First-principles data

Compound  Space group  Functional  Result  measured
LuHg8Ga  R-3m  a learned potential, which relaxed it where DFT didn't  volume V from ML-potential-only geometry optimization 22.11 Å^3/atom; E_form (relaxed and evaluated with an ML potential) -0.133 eV atom⁻¹; ML-predicted energy above hull at the ML-relaxed geometry 56 meV atom⁻¹  -
CaCdPb₂  P4/mmm  r2SCAN meta-GGA  net magnetization 0.00 μ_B/atom  -
sodium beta-alumina (Al₁₁NaO₁₇)  -  HSE06, of the electrons alone, at long wavelengths  birefringence δ 0.046; optical index n 1.624  refractive index = 1.678 (β-alumina, at 589 nm, in the basal plane)
BrClFRb  P4mm  r2SCAN meta-GGA  V/N 28.5 Å^3/atom  -
Br₂HfSiZr  P3m1  r2SCAN+rVV10  hyperbolic window width ΔE 1.24 eV; chroma 8; L* colour parameter 60; redness (a*) -4; CIE 1976 colour parameter b* 6; minimum plasma energy over polarizations 0.54 eV  -
YCu3Te3  R-3  a learned potential, at 300 K with vibrations, on a structure that the potential relaxed and DFT didn't  mean atomic volume at T = 300 K from a machine-learned force field with lattice vibrations 23.76 Å^3/atom  -
Cs2K2BeP2  R-3m  r2SCAN+rVV10  net magnetization 0.00 μ_B/atom  -
LaO₆TeTl  P312  r2SCAN, averaged at 300 K  average effective mass of holes 5.84 m_e  -
H₆K₃Pt  P-3m1  r2SCAN meta-GGA  formation energy -0.41 eV atom⁻¹  -
N₆Sc₃Ta₂  C2/m  phonons alone in PBEsol, at 300 K  electron mean free path λ (300 K) 5.0 nm  -
Zn3SiAs2Se2  P-4m2  HSE06 hybrid DFT  calculated E_g 1.27 eV  -
Br₂Cd₅S₄  P-4m2  derived from a calculation of effective masses (r2SCAN on HSE06+D3's structure, without spin-orbit coupling)  average in-plane electron effective mass (r2SCAN) 0.21 m_e  -